compound, case, functional, remark, result
"hydroxylated monoclinic HfO2(-111) surface (2.3 terminal OH/nm², 2.3 bridging OH/nm²)", "C atom (in C6H16HfN2; bonded to 3 H and C; C-C 1.53 Å) of the adsorbed product of the step O-H* + O-Hf(NEtMe)3* → (O)2Hf(NEtMe)2* + HNEtMe (earlier: Hf(NEtMe)4 binds at O-H and loses NEtMe as HNEtMe), coverage = 0.76/nm2", r2SCAN ΔSCF on r2SCAN+rVV10 geometries, not checked against measurements; the product may have lower forms, C 1s CLS (ref.: C bonded to 3 H and 1 C in gaseous Hf(NMeEt)4) -0.59 eV; initial-state part of the C 1s shift (relative to C bonded to 3 H and C in gaseous Hf(NEtMe)4) 0.32 eV; final-state (screening) part of the C 1s shift (relative to C bonded to 3 H and C in gaseous Hf(NEtMe)4) -0.91 eV
pristine AlN(10-10), "C atom (bonded to 3 H and C) of intact adsorbed EtOH, coverage = 1.08/nm2", r2SCAN ΔSCF on r2SCAN+rVV10 geometries, "not checked against measurements; at best metastable, as a reacted form is lower", core-level C 1s binding-energy shift (relative to C bonded to 3 H and C in gaseous EtOH) -0.07 eV; initial-state part of the C 1s shift (relative to C bonded to 3 H and C in gaseous EtOH) 1.34 eV; final-state (screening) part of the C 1s shift (relative to C bonded to 3 H and C in gaseous EtOH) -1.41 eV